Computed values

ZrSn2GeO8 (space group I-4) / r2SCAN meta-GGA (remark: doubtful: it includes the strain energy of another functional's geometry) / energy of mixing from Zr3GeO8 and Sn3GeO8 in the I-42m structure 6.853 meV/atom
tetragonal Zr2SnGeO8 (space group I-42m, #121) / MACE-MPA-0 (machine-learned potential) (remark: doubtful: the cell and its end members may not have kept one structure) / energy of mixing from Zr3GeO8 and Sn3GeO8 in the I-42m structure 18.76 meV/atom